DFT results

[HSE06 on r2SCAN geometries] amorphous InGaZnO4 (a-InGaZnO4), O atom (bonded to 3 Ga; 3.84 Å from the defect) at an O vacancy holding one H (charge +1; as H on metal; the missing O was bonded to 2 Ga and 1 Zn; nearest metals Ga at 1.8 Å, Zn at 2.0 Å, Ga at 2.8 Å, Zn at 3.2 Å and In at 3.3 Å) (remark: such values missed their lab check; a learned potential made the glass): ¹⁷O C_Q = 6.06 MHz